Compound  Space group  Theory  Result
monoclinic CaSc2Se4  P2/m, monoclinic  r2SCAN+rVV10  bulk over shear modulus 1.48; longitudinal sound speed 4.85 km/s; transverse sound speed 2.89 km/s; mean sound speed 3.20 km/s; Debye temperature 325 K; minimum lattice thermal conductivity 0.69 W/(m K)
monoclinic CuRhF5  C2/c, monoclinic  HSE  sizes of the largest moments within atomic spheres (Cu) 0.82 μB
monoclinic Mn(O2)2  P2/m, monoclinic  r²SCAN  elastic constant (C11) 217 GPa; elastic constant (C12) 56.7 GPa; elastic constant (C13) -11.1 GPa; elastic constant (C22) 143 GPa; elastic constant (C23) -1.6 GPa; elastic constant (C33) 200 GPa
NaBaBO3  C2/m  GW (G0W0@r2SCAN)  computed least direct gap 6.68 eV; quasiparticle weight at valence top 0.79; quasiparticle weight at conduction bottom 0.86; computed band gap with spin-orbit coupling 6.68 eV; computed least direct gap with spin-orbit coupling 6.68 eV